Simulation summary

Within r²SCAN+rVV10, Ca1 In4 Ni1 (Cmcm) is found to have a shear modulus of elasticity of 35 GPa and an elastic modulus (E) of 89 GPa.
Al3 Co7 (C2/m) was studied in r²SCAN, where its shear modulus of elasticity equals 108 GPa and its elastic modulus (E) equals 270 GPa.
Al3 O7 Sm1 Sr1 (Cmm2) was studied in r²SCAN, where its shear modulus of elasticity equals 60 GPa and its elastic modulus (E) equals 155 GPa.
Dy1 Pd12 Th3 (P4/mmm) was studied in r²SCAN, where its shear modulus of elasticity equals 63 GPa and its elastic modulus (E) equals 165 GPa.
Within r²SCAN, Co5 Fe1 Ga2 (I4/mmm) is found to have a shear modulus of elasticity of 91 GPa and an elastic modulus (E) of 235 GPa.
Mn1 O4 Sc2 (Fd-3m) was studied in r²SCAN+U, where its shear modulus of elasticity equals 68 GPa and its elastic modulus (E) equals 179 GPa.
Sr8Bi5I (I-4) was studied in r²SCAN+rVV10, where its shear modulus of elasticity equals 19 GPa and its elastic modulus (E) equals 48 GPa.
La3 Mg1 N1 (Pm-3m) was studied in GGA-PBEsol, where its shear modulus of elasticity equals 36 GPa and its elastic modulus (E) equals 90 GPa.
Within r²SCAN+rVV10, SrCaCd (P4/nmm) is found to have a shear modulus of elasticity of 14 GPa and an elastic modulus (E) of 34 GPa.
Within r²SCAN+rVV10, As7 Bi1 Ga8 (F-43m) is found to have a shear modulus of elasticity of 43 GPa and an elastic modulus (E) of 108 GPa.
As1 Ga4 Sb3 (I-42m) was studied in r²SCAN+rVV10, where its shear modulus of elasticity equals 37 GPa and its elastic modulus (E) equals 93 GPa.
MgCdPo2 (R3m) was studied in r²SCAN+rVV10, where its shear modulus of elasticity equals 11 GPa and its elastic modulus (E) equals 30 GPa.
Within r²SCAN, B6 Ra1 (Pm-3m) is found to have a shear modulus of elasticity of 141 GPa and an elastic modulus (E) of 320 GPa.
Within r²SCAN, Co1 F6 In1 (R-3) is found to have a shear modulus of elasticity of 29 GPa and an elastic modulus (E) of 65 GPa.
Within r²SCAN, Ga2 Ge2 Se5 (Pna21) is found to have a shear modulus of elasticity of 16 GPa and an elastic modulus (E) of 40 GPa.
Hg1 Ni2 Y2 (Cmmm) was studied in r²SCAN, where its shear modulus of elasticity equals 33 GPa and its elastic modulus (E) equals 89 GPa.
Within r²SCAN+rVV10, shandite Rh3Sn2S2 (R-3m) is found to have a shear modulus of elasticity of 58 GPa and an elastic modulus (E) of 151 GPa.
Within r²SCAN, B1 N2 Zr4 (Cmcm) is found to have a shear modulus of elasticity of 118 GPa and an elastic modulus (E) of 296 GPa.
Ca3 Co1 Nb2 O9 (P21/c) was studied in r²SCAN, where its shear modulus of elasticity equals 76 GPa and its elastic modulus (E) equals 197 GPa.
Within r²SCAN, Ca1 O3 Si1 (C2/c) is found to have a shear modulus of elasticity of 44 GPa and an elastic modulus (E) of 111 GPa.
Within GGA-PBEsol, C3 N1 Y8 (R-3m) is found to have a shear modulus of elasticity of 35 GPa and an elastic modulus (E) of 89 GPa.
Within r²SCAN+rVV10, arsenopyrite-type RuSbTe is found to have a shear modulus of elasticity of 80 GPa and an elastic modulus (E) of 196 GPa.
Al2 Mg1 Te4 (I-4) was studied in r²SCAN+rVV10, where its shear modulus of elasticity equals 17 GPa and its elastic modulus (E) equals 44 GPa.
HfRh3 (Pm-3m) was studied in r²SCAN, where its shear modulus of elasticity equals 126 GPa and its elastic modulus (E) equals 321 GPa.